At the r²SCAN level, Al8IrZr2 (P4/mmm, #123) shows a volume of 17.1 Å³ per atom.
At the r²SCAN level, Ir2Sr2Si2B (C2/m, #12) shows a resistivity times mean free path along worst axis of 61.1 ×10⁻¹⁶ Ω m².
According to HSE, CeTlP2S7 (P21/c, #14) has a calculated least direct gap of 3.34 eV.
According to r²SCAN, SrMgBiH (P4/nmm) has a bulk over shear modulus of 1.42, a longitudinal sound speed of 3.52 km/s, a transverse sound speed of 2.12 km/s, a mean sound speed of 2.34 km/s, a Debye temperature of 241 K and a minimum lattice thermal conductivity of 0.52 W/(m K).
At the r²SCAN level, Mg3Rh4As (I4/mmm) shows an absorption of a small sphere in water (400 to 700 nm) of 16 μm²/μm³ and an absorption of a small sphere in water (700 to 1350 nm) of 5.1 μm²/μm³.
According to r²SCAN, ZrSc3Li3S8 (R-3m, #166) has a nearest neighbours (Zr–S) of 2.57 Å, a nearest neighbours (Sc–S) of 2.58 Å and a nearest neighbours (Li–S) of 2.66 Å.
According to r2SCAN+rVV10, CaAg2GeBr6 (C2/c) has a nearest neighbours (Ag–Br) of 2.61 Å, a nearest neighbours (Ge–Br) of 2.65 Å and a nearest neighbours (Ca–Br) of 2.88 Å.
According to r²SCAN, Mn4Se5S (C2/m) has a states at the Fermi level per eV per atom of its element (Mn 3d) of 0.15, a states at the Fermi level per eV per atom of its element (Se 4p) of 0.35 and a states at the Fermi level per eV per atom of its element (S 3p) of 0.34.